{"formula": "Mg2Rh2PdZn5", "sg": "P4/mbm", "xc": "r2SCAN meta-GGA", "mean net atomic charge of Mg from Bader analysis [e]": 1.57, "mean net atomic charge of Rh from Bader analysis [e]": -1.42, "mean net atomic charge of Pd from Bader analysis [e]": -0.59, "mean net atomic charge of Zn from Bader analysis [e]": 0.06}
{"formula": "Tl₂SnF₄", "sg": "P2₁/m", "xc": "r2SCAN meta-GGA", "volume per atom [Å³/atom]": 20.4}